{"formula": "palladium tantalum sulfide PdTa₄S₈", "sg": "P6₃/mmc, hexagonal", "xc": "DFT (r2SCAN)", "magnetic moment [μ_B/atom]": 0.09}
{"formula": "PO₂F (phosphenic fluoride)", "sg": "P2₁2₁2₁, orthorhombic", "xc": "hybrid DFT (HSE06)", "calculated direct band gap [eV]": 7.79, "calculated fundamental gap including spin–orbit effects [eV]": 7.71}
{"formula": "NbSbO₅", "sg": "C2/c, monoclinic", "xc": "DFT (r2SCAN)", "bulk modulus B0 [GPa]": 203}
{"formula": "rubidium molybdenum bromide RbMoBr₆", "sg": "C2/c, monoclinic", "xc": "r2SCAN+U+rVV10", "calculated direct band gap [eV]": 0.24}
{"formula": "intermetallic Mo₃Rh₂Ir₃", "sg": "Immm, orthorhombic", "xc": "DFT (r2SCAN)", "mean ε2 over 800–2500 nm (interband only, no Drude term)": 71}
{"formula": "MgPt4CuAl2", "sg": "R-3m", "xc": "DFT (r2SCAN)", "main component Vzz of the EFG tensor at Mg [×10²¹ V/m²]": 0.10, "asymmetry parameter of the electric field gradient at Mg": 0.00, "magnitude of CQ(Mg) [MHz]": 0.471, "highest Mg NQR frequency [MHz]": 0.141, "main component Vzz of the EFG tensor at Cu [×10²¹ V/m²]": -0.06, "asymmetry parameter of the electric field gradient at Cu": 0.00}
{"formula": "potassium lead sulfide K₂Pb₂S₃", "sg": "I2₁3, cubic", "xc": "r2SCAN+rVV10 shifted to the HSE06 gap", "refractive index extrapolated to infinite wavelength": 2.52, "electronic contribution to the dielectric constant": 6.37, "n at 589 nm": 2.99, "direct-transition absorption onset at α = 1 × 10⁴ cm⁻¹ [eV]": 2.27, "calculated onset energy in excess of the band gap Eg [eV]": 0.05, "direct-transition absorption onset at α = 10 × 10⁴ cm⁻¹ [eV]": 2.41}
{"formula": "Heusler AgAuZn₂", "xc": "DFT (r2SCAN)", "ħω_p (intraband, unscreened) [eV]": 9.30, "lowest plasmon energy ħω_pl [eV]": 11.54, "localised surface plasmon Q factor (−ε1/ε2) for 633 nm light": 7.0, "solar absorptance αs (opaque) [%]": 17, "fraction of daylight transmitted by a 10-nm-thick film [%]": 51, "mean ε2 over 800–2500 nm (interband only, no Drude term)": 13}